Computed values

Task: estimate the r2SCAN+rVV10//rev-vdW-DF2 result for the reaction Ru(dmbd)* → Ru* + dmbd* on Ru(0001) (dmbd: 2,3-dimethylbutadiene) (remark: this method puts whole depositions too far uphill).
Answer: ΔE$_{rxn}$ (species adsorbed separately) -0.24 eV